Computed values

[r2SCAN meta-GGA] Ca₃Ag₄I₁₀ (space group P1̄, triclinic): enthalpy of formation = -1.11 eV/atom
[HSE06+D3] ZnIn₂SiSb₄ (space group I4̄2m, tetragonal): enthalpy of formation = -0.02 eV/atom
[r²SCAN+rVV10] PbMgSe₂ (space group R3̄m, rhombohedral): enthalpy of formation = -1.03 eV/atom
[r²SCAN+D4] GaAlTeSe (space group P63mc): enthalpy of formation = -0.60 eV/atom